With HSE, we obtain for Pt7ZnSi2 in I4/mmm, tetragonal a calculated E_gap of 0.0 eV.

With HSEsol, we obtain for the (110) surface of Sb2OS2 in Cmc21 (3.7 Å film) a calculated E_gap of 2.2 eV.

With HSE, we obtain for the (001) surface of ZrPdGe in Pnma (11.5 Å film) a calculated E_gap of 0.0 eV.

Calculations on ordered Sn0.6Si0.4 in Imma, orthorhombic with HSE yield a calculated E_gap of 0.0 eV.

With r²SCAN, we obtain for Rb6Li2Ag4BiSb3 in Cm, monoclinic a calculated E_gap of 1.1 eV.

Calculations on the PtNiCu6(010) surface in C2/m, monoclinic (3.6 Å slab) with HSE yield a calculated E_gap of 0.0 eV.

With vdW-DF2, we obtain for Pb2SnSTe2 in P-3m1, trigonal a calculated E_gap of 0.5 eV.

Calculations on a (100) thin film of MoIr8 (~8 Å thick ({110} of the parent cubic lattice), outermost Ir replaced by Pt) with r²SCAN yield a calculated E_gap of 0.0 eV.

Calculations on CsKPb2Br6 in Amm2, orthorhombic with GGA-PBEsol yield a calculated E_gap of 2.7 eV.

With HISS, we obtain for the MgAg2GeSe4(100) surface in I-4, tetragonal (5.9 Å slab) a calculated E_gap of 3.0 eV.

With GGA-PBEsol, we obtain for Ti4MnTe4 in I4/m a calculated E_gap of 0.0 eV.

With HSE, we obtain for the (010) surface of Ti2VSi2Ge in Cmmm (12.8 Å film) a calculated E_gap of 0.0 eV.

With HISS, we obtain for Nb3WMo2 in Cm, monoclinic a calculated E_gap of 0.0 eV.

Calculations on the NbRuGe(11-20) surface in P-6m2, hexagonal (8.5 Å slab) with HSE12 yield a calculated E_gap of 0.0 eV.

With HISS, we obtain for the Fe3Pt(100) surface in I4/mmm, tetragonal (3.7 Å slab) a calculated E_gap of 0.0 eV.

With HSE, we obtain for the Cu2In2Sb(110) surface in C2/m, monoclinic (10.5 Å slab) a calculated E_gap of 0.0 eV.

Calculations on the (100) surface of Nb8Ni in I4/mmm (4.8 Å film) with HISS yield a calculated E_gap of 0.0 eV.

Calculations on a 2D sheet of W3Mo2S5Se5 in Cm, monoclinic (2 monolayers) with HSE06+D3(BJ) yield a calculated E_gap of 1.7 eV.

With HSE, we obtain for HfNb2WC4 in Cm a calculated E_gap of 0.0 eV.

With HSE, we obtain for the MgZn2S2Te(010) surface in Imm2, orthorhombic (10.2 Å slab) a calculated E_gap of 2.1 eV.

Calculations on InAl2B2As5 in R3m, rhombohedral with HISS yield a calculated E_gap of 0.4 eV.

With DFT-LDA, we obtain for the (100) surface of Cd2Zn3Se5 in I-4m2 (6.1 Å film) a calculated E_gap of 1.5 eV.

With HSEsol+SOC, we obtain for the (001) surface of KGeTe3 in P-1 (13.0 Å film) a calculated E_gap of 0.9 eV.

Calculations on the BaMgAu2Zn(100) surface in I-4m2, tetragonal (6.5 Å slab) with HISS yield a calculated E_gap of 0.0 eV.

With HSE, we obtain for Sc6CuTe2 in P-62m, hexagonal a calculated E_gap of 0.0 eV.

Calculations on the Ti2Al3(110) surface in P4/m, tetragonal (8.9 Å slab) with HSE yield a calculated E_gap of 0.0 eV.

Calculations on the Ni4Au3(001) surface in I4/mmm, tetragonal (12.1 Å slab) with r²SCAN yield a calculated E_gap of 0.0 eV.

With WC, we obtain for the (100) surface of VW in Cmmm (7.7 Å film) a calculated E_gap of 0.0 eV.

Calculations on the (100) surface of Y2Sc2AlN5 in C2/m (4.7 Å film) with HSE12s yield a calculated E_gap of 0.0 eV.

Calculations on the CaNi2P4(010) surface in Fddd, orthorhombic (6.9 Å slab) with HSE yield a calculated E_gap of 0.0 eV.

Calculations on VCr5 in Cmmm, orthorhombic with PBEsol+DMFT yield a calculated E_gap of 0.0 eV.

Calculations on LaRuAsO in P4/nmm, tetragonal with DFT-LDA yield a calculated E_gap of 0.0 eV.